Simulation summary

- Na3Li3ZnO4 [P63mc]: DFT-r2SCAN average volume per atom 10.7 Å³ per atom
- zinc-blende BeS [F4̄3m], temperature: 300, grain: 20: Boltzmann equation in PET-MAD, on a structure that the potential relaxed and DFT didn't average lattice thermal conductivity at room temperature from the Boltzmann transport equation with a machine-learned potential 162.87 W m⁻¹ K⁻¹, κ_ph at room temperature along the most thermally conductive direction, from the BTE using a machine learning potential (MLP) 162.87 W m⁻¹ K⁻¹, smallest eigenvalue of κ_lat (ML potential, phonon BTE, T = 300 K) 162.87 W m⁻¹ K⁻¹, MLIP-based Boltzmann-transport lattice thermal conductivity anisotropy (highest/lowest direction) at room temperature 1.00, average lattice thermal conductivity without isotope scattering at room temperature from the Boltzmann transport equation with a machine-learned interatomic potential 176.90 W m⁻¹ K⁻¹, mode-averaged relative phonon linewidth ⟨Γ/ω⟩ (MLFF + BTE, 300 K) 0.32 %
- VS₃ [Pnnm]: DFT-HSE06 theoretical E_gap 1.23 eV
- CeOBr₂ [P6₃/mmc]: the Bethe-Salpeter equation (on r2SCAN's bands) lowest singlet exciton binding energy from the Bethe–Salpeter equation 0.359 eV, lowest bright exciton oscillator strength for optimally polarised light 2.6 per nm³, total oscillator strength density of the lowest-lying bright exciton 1.75 per nm³, energy difference ΔE between the first non-dark singlet state and the lowest singlet state 60 meV, energy of the first bright exciton relative to the lowest singlet exciton 60 meV
- Sc₄BeB₃O₂ [P6̄m2], spin-orbit: if heavy: DFT-r2SCAN r2SCAN resistivity of a square wire of width 8 nm at room temperature, including any spin-orbit correction 43.6 uOhm cm
- HgIn₆Te₄ [P1̄], (111̄)-oriented surface: r2SCAN+rVV10 E_surf 0.38 J m⁻²
- LaNiO₂(AsO₄) [P2₁/m]: DFT-HSE06 theoretical E_g (direct) 2.55 eV
- Y₅Ge₂Te₂ [Cmce]: r2SCAN, for the best-conducting or the mean polarisation (remark: above a zero of ε1 at 0.43 eV that is too damped to count) lowest plasmon energy for the most conductive or the average polarisation 15.58 eV
- Mn₄Ni₃As₄ [P4̄3m]: DFT-r2SCAN bulk modulus B_0 114 GPa
- SrNb₂Si₄O₁₄ [Pc]: at 0 K, r2SCAN maximum clamped Pockels coefficient r^S 16.91 pm/V, clamped Pockels figure of merit n³r maximised over direction 96.4 pm/V, maximum ratio of clamped n³r to the dielectric constant in the field direction 10.07 pm/V
- Ti₃Ni₂₀P₆ [R3m]: DFT-r2SCAN shear modulus of elasticity 54 GPa, E 149 GPa
- Y2InBi3 [P-3m1]: DFT-r2SCAN formation energy from the elements -0.60 eV atom⁻¹
- InWO4 [Cmmm]: r2SCAN+U formation energy from the elements -2.08 eV atom⁻¹
- MgTi₂TaN₄ [P4/mmm]: DFT-r2SCAN formation energy from the elements -1.59 eV atom⁻¹
- Ca₂Re₈BeB₇ [P1]: DFT-PBEsol average volume per atom 12.8 Å³ per atom
- TlLaW2O8 [C2/c]: r2SCAN+rVV10 average volume per atom 14.2 Å³ per atom
- Li7CN2 [P4/mmm]: DFT-r2SCAN average volume per atom 14.4 Å³ per atom
- Cs₂HgGeTe₄ [C2/c]: r2SCAN+rVV10 formation energy from the elements -0.66 eV atom⁻¹
- CoNiPt [Ama2], (013)-oriented surface: DFT-r2SCAN E_surf 2.05 J m⁻²
- Ti₆Al₂O [P3̄m1]: DFT-r2SCAN transport spin polarisation P_t (negative for minority spin) 0.00 %, minimum plasma frequency over all directions 1.26 eV, highest Drude plasma frequency along any direction 1.86 eV, ρ_0λ 35.2 10⁻¹⁶ Ω m², resistivity × electron MFP, best axis 26.4 10⁻¹⁶ Ω m², resistivity × electron MFP, worst axis 42.2 10⁻¹⁶ Ω m²
- CuMgO2 [Cmme]: r2SCAN+U calculated density 5.27 g/cm3, energy above the convex hull of competing phases 29 meV per atom
- BaPo [P6₃/mmc], (101̄0)-oriented surface: r2SCAN+rVV10 VBM depth below vacuum 4.58 eV
- Hf2TiO6 [Pca21]: r2SCANh formation energy from the elements -3.65 eV atom⁻¹
- Mg₄ThS₆ [Cmcm]: DFT-r2SCAN average volume per atom 19.4 Å³ per atom